## amorphous HfO₂ with 6.7 OH/nm², Mo(C6H6)2 adsorbed, 1.19 nm² cell
r2SCAN+rVV10 results
remark: one patch of a glass that a learned potential made
difference in cell dipole moment, after minus before adsorption (positive if its positive end points outward): 0.08 e Å
ZPE correction to E_ads: 0.03 eV
entropy change upon adsorption within the harmonic approximation, T = 250 °C, p = 1 bar: -163 J/(mol K)

## amorphous Ta₂O₅ with 4.7 OH/nm², Mo(CO)6 adsorbed, 1.27 nm² cell
r2SCAN+rVV10 results
remark: one patch of a glass that a learned potential made; the slab has a lower form
difference in cell dipole moment, after minus before adsorption (positive if its positive end points outward): -0.08 e Å
ZPE correction to E_ads: 0.02 eV
entropy change upon adsorption within the harmonic approximation, T = 250 °C, p = 1 bar: -178 J/(mol K)

## β-Si3N4(0001) with 6.0 OH and 6.0 NH per nm², carrying the product of Ru(dmbd)(CO)3 → Ru(dmbd)(CO)2* + CO, H2 adsorbed, 1.50 nm² cell
r2SCAN+rVV10 results
remark: the slab has a lower form
difference in cell dipole moment, after minus before adsorption (positive if its positive end points outward): 0.00 e Å
ZPE correction to E_ads: 0.06 eV
entropy change upon adsorption within the harmonic approximation, T = 250 °C, p = 1 bar: -72 J/(mol K)

## amorphous Si₂N₂O (1.7 NH₂/nm², 3.4 OH/nm², 3.4 NH/nm²), RuO4 adsorbed, 1.18 nm² cell
r2SCAN+rVV10 results
remark: an electron probably moves on adsorption; one patch of a glass that a learned potential made; the slab has a lower form
difference in cell dipole moment, after minus before adsorption (positive if its positive end points outward): -0.13 e Å
ZPE correction to E_ads: 0.01 eV
entropy change upon adsorption within the harmonic approximation, T = 250 °C, p = 1 bar: -139 J/(mol K)